Computed values

AlN (aluminium nitride), Sc–Ti complex (Sc_Al–Ti_Al), charge -1, spin 1, about Cs symmetry, nucleus: Al with 4 N at 1.81 to 1.91 Å, 3.18 Å from the atom with the most spin, mean of 2 alike
functional: DFT-HSE06
remark: the isotropic part lacks core polarization
principal ²⁷Al hyperfine coupling of smallest magnitude: 7.36 MHz
intermediate-magnitude principal component of A(²⁷Al): 8.15 MHz
largest-magnitude principal value of the ²⁷Al hyperfine tensor: 9.82 MHz

alpha-Al2O3 (R-3c), Ca on Al's site, charge 0, spin 1/2, about C1 symmetry, nucleus: Al with 6 O at 1.84 to 2.00 Å, 1.87 Å from the atom with the most spin
functional: DFT-HSE06
remark: the isotropic part lacks core polarization
principal ²⁷Al hyperfine coupling of smallest magnitude: -9.57 MHz
intermediate-magnitude principal component of A(²⁷Al): -12.3 MHz
largest-magnitude principal value of the ²⁷Al hyperfine tensor: -12.5 MHz